Calculated properties

N vacancy with added H and F near the interface of Si3N4 on the polar faces of GaN, distance from interface 1 1.4 Å, within GaN, (0001) Ga-face in contact with Si3N4 by HSE06 (remark: one site in one model; this method missed its lab check) -> +3/+1 CTL relative to the GaN VBM 2.05 eV
interstitial O near the SiO2/GaN(1-100) interface, in a-SiO2, 0.7 Å from interface 1, bonded to 2 Ga + 1 Si for q = +2 and 1 Ga + 1 Si for q = -2 by HSE06 (remark: one site in one model; includes a wider rearrangement of the stack; the defect moves or rebonds away from this site; this method missed its lab check) -> +2/+1 CTL relative to the GaN VBM 0.98 eV, trap depth below the GaN conduction band edge, +2/+1 transition 2.23 eV, ε(+2/+1) − E_VBM, a-SiO2 1.89 eV, thermodynamic transition level (+2/+1), energy below the conduction band minimum of amorphous SiO2 5.58 eV, +1/0 CTL relative to the GaN VBM 1.02 eV, trap depth below the GaN conduction band edge, +1/0 transition 2.19 eV
F_N substitutional defect near the Al2O3/GaN(0001) interface, distance from interface 1 0.4 Å, within GaN, (0001) Ga-face in contact with Al2O3 by HISS (remark: one site in one model; a metastable level in HSE06; the same calculation in HSE06 missed its lab check) -> +2/+1 CTL relative to the GaN VBM 3.09 eV
an N vacancy with added F near the interface of Al2SiO5 on GaN(0001), 1.5 Å into the GaN from interface 1, the Ga face, (0001), of GaN against Al2SiO5 by HISS (remark: one site in one model; a metastable level in HSE06; its depth differs with its charge; the same calculation in HSE06 missed its lab check) -> +1/0 CTL relative to the GaN VBM 2.26 eV